Simulation summary

rutile titanium dioxide [P4_2/mnm], Co(Ti), charge 0, spin 1/2, about C1 symmetry, nucleus: O with 3 Ti at 1.92 to 2.01 Å, 4.05 Å from the atom with the most spin
functional: DD-PBE0 on HSE06 geometries
remark: a lower, rearranged state exists; the sign means little, as η is near 1
¹⁷O quadrupole coupling constant: 1.44 MHz

interstitial Mo in amorphous TeO2, q = 0, mean over supercells
functional: r²SCAN
remark: a learned potential made the glass; a saddle is unconfirmed
Bader charge of Mo at the transition state of migration: 2.70 e
total magnetic moment at the transition state of migration: 0.0 μB
distance from Mo to its nearest atom at the transition state of migration: 1.71 angstrom
distortion energy of the amorphous matrix at the saddle point for migration: 17.12 eV

Ru(0001), with a full layer of H in fcc hollows, Si atom (bonded to 2 H and 2 N, and to 3 Ru of the surface) of intact adsorbed SiH2(NEt2)2, coverage 0.63 per nm²
functional: r2SCAN on r2SCAN+rVV10 geometries
remark: at best metastable, as a reacted form is lower
atoms-in-molecules (AIM) charge on Si in the ground state: 2.50 e
Bader charge on Si in the core-hole state, including the charge of the hole: 1.69 e
ΔN_Bader of the adsorbate (core-hole state minus ground state, overestimates charge transfer): 1.01

bare Ir(111) surface, O atom (bonded to 3 Ir of the surface) of the adsorbed product of the step RuO4 → RuO3* + O*, areal coverage of 0.98 per square nanometer
functional: r2SCAN on r2SCAN+rVV10 geometries
remark: the product may have lower forms
atoms-in-molecules (AIM) charge on O in the ground state: -0.77 e
Bader charge on O in the core-hole state, including the charge of the hole: -0.61 e
ΔN_Bader of the adsorbate (core-hole state minus ground state, overestimates charge transfer): 0.87

interstitial O in amorphous In-Ga-Zn-O with an In:Ga:Zn atomic ratio of 2:1:2, at a site where it rests at charge 0 as a peroxide ion, with O bonded to Ga at 1.97 Å, In at 2.24 Å, and O bonded to Zn at 1.98 Å, Zn at 2.00 Å, Zn at 2.43 Å
functional: HISS
remark: a learned potential made the glass; not checked against measurements, and a related check on crystals missed; a single hole may be bound too weakly; one site in one model; includes a lasting rearrangement of the glass
acceptor level (0/1-) below Ec: 0.81 eV
acceptor level (0/1-) above Ev: 2.33 eV

amorphous Ga-Zn-O with Ga:Zn = 1:2, Zn atom (bonded to 4 O at 1.87 to 2.16 Å), non-defective cell, melt-quench realization 4
functional: LAK on r2SCAN geometries
remark: such values missed their lab check; a learned potential made the glass
⁶⁷Zn quadrupolar coupling constant C_Q: 29.2 MHz

HfF4 (-111) surface, reaction HfCl3* + F* → Hf vacancy + HfFCl3(g) at a top Hf atom (originally bonded to 6 F), in-plane supercell area: 1.78 nm2
functional: r2SCAN+rVV10
remark: not checked against measurements; a state may be metastable
etch product desorption energy: 2.55 eV

gaseous GeH2Br2, name: dibromogermane
functional: G0W0@ωB97X-D3(BJ)//ωB97X-D3(BJ)
binding energy of occupied level 1, counted from the highest, with levels of like energy grouped: 10.9 eV
binding energy of occupied level 2, counted from the highest, with levels of like energy grouped: 11.2 eV
binding energy of occupied level 3, counted from the highest, with levels of like energy grouped: 12.9 eV
binding energy of occupied level 4, counted from the highest, with levels of like energy grouped: 13.2 eV
binding energy of occupied level 5, counted from the highest, with levels of like energy grouped: 13.9 eV
binding energy of occupied level 6, counted from the highest, with levels of like energy grouped: 18.7 eV

bare (100) surface of ZrN, ordered monolayer of the carboxylic acid C7H6O2 (R-COOH → RCOO* + ½ H2, R = phenyl), Γ = 3.18 molecules nm⁻², 1/cell
functional: optB88-vdW on rev-vdW-DF2 geometries
remark: not checked against measurements; noisy by about 0.05 eV
work function Φ of the uncoated substrate: 2.70 eV

clean wurtzite ZnO(10-10) slab, ordered monolayer of the carboxylic acid C12H24O2 (R-COOH → RCOO* + H*, R = undecyl, H* on a surface anion), Γ = 3.98 molecules nm⁻², 2/cell
functional: rev-vdW-DF2
remark: not checked against measurements
reaction energy per molecule relative to the uncoated surface and gas-phase molecules (negative = favorable): -2.88 eV
area-normalised energy of reaction between the uncoated substrate and the vapour (negative when exothermic): -11.5 eV/nm²

molybdenum (110) (clean starting surface, added fluorine coverage 4.8 nm⁻²), recoil ejection of MoF2 from the surface, outward normal recoil on the MoF2 moiety as a whole, bridging ligands shared with neighbours included, surface coordination 10 Mo-Mo/4 F-Mo, Mo 1.37 Å down from the highest atom, 0.84 nm² surface cell, 0 K, 10.04 eV, one trajectory
functional: r2SCAN molecular dynamics
vertical displacement of MoF2 at 161.02 fs: 3.50 angstrom
vertical displacement of MoF2 at 203.51 fs: 4.00 angstrom

Cl-terminated Si(001)-(2×1), reaction P(SiH3)3(g) + Cl* → P(SiH3)2* + SiH3Cl(g) (exchange with a surface group; the two bonds swap partners) at a surface Si atom, computational cell spanning 2.36 nm^2
functional: r2SCAN+rVV10
remark: not checked against measurements; includes a rearrangement after desorption
desorption energy E_des of the gaseous product: -0.29 eV